According to revPBE, CoFeMo4B4 (P4/m) (+1% isotropic strain within the (110) plane) has a density of states within about 0.2 eV of the Fermi level of 0.565 states/eV per atom, a spin polarisation near the Fermi level of -12.62 % and a largest spin moment on one atom of 1.929 μB.
At the TPSS level, CuSe (Fm-3m) shows a density of states within about 0.2 eV of the Fermi level of 0.509 states/eV per atom and a mean Fermi velocity of 8.346 10⁵ m/s.
At the DFT (PBE) level, SnAlPr (I41md) shows a density of states within about 0.2 eV of the Fermi level of 2.194 states/eV per atom, a spin polarisation near the Fermi level of 82.71 % and a largest spin moment on one atom of 2.139 μB.
At the DFT (PBE) level, In4Cu (C2/m) (pressurized to 1.5 GPa) shows a density of states within about 0.2 eV of the Fermi level of 0.452 states/eV per atom.
At the DFT (r2SCAN) level, alpha-BiLi shows a density of states within about 0.2 eV of the Fermi level of 0.314 states/eV per atom and a mean Fermi velocity of 13.72 10⁵ m/s.
According to DFT (r2SCAN), Au3CuSn4 (P2/m) (-0.8% biaxial strain in the (010) plane) has a density of states within about 0.2 eV of the Fermi level of 0.315 states/eV per atom, an energy relative to the unstrained cell of 1.047 meV/atom and a mean in-plane stress, positive in tension of -0.970 GPa.
According to DFT (PBE), nickel monosilicide (P4/mmm) has a density of states within about 0.2 eV of the Fermi level of 0.384 states/eV per atom.
At the DFT (LDA) level, manganese diboride (P6/mmm) (remark: not the ground state) shows a density of states within about 0.2 eV of the Fermi level of 0.346 states/eV per atom, a mean Fermi velocity of 4.595 10⁵ m/s, a spin polarisation near the Fermi level of -2.15 % and a largest spin moment on one atom of 1.708 μB. In experiments on it, the ordered moment is 2.6 μB (for Mn, 77 K).
At the DFT (r2SCAN) level, Ti2HgC2 (P4mm) (+1.5% uniaxial strain along [110]) shows a density of states within about 0.2 eV of the Fermi level of 0.282 states/eV per atom.
At the DFT (PBEsol) level, NbTa2PAs2 (Pm) shows a density of states within about 0.2 eV of the Fermi level of 0.424 states/eV per atom.
At the LDA (VWN) level, 3R-niobium diselenide shows a density of states within about 0.2 eV of the Fermi level of 0.876 states/eV per atom and a mean Fermi velocity of 2.610 10⁵ m/s.
At the DFT (LDA) level, ReSnSSe3 (P3m1) shows a density of states within about 0.2 eV of the Fermi level of 0.578 states/eV per atom.